- Li2HgSiSe4 (space group Pmn21): r2SCAN (remark: doubtful) harmonic mean of the directional hole effective masses 0.788 m_e
- GeOTe (space group P21/m): rev-vdW-DF2 heat of formation -0.64 eV per atom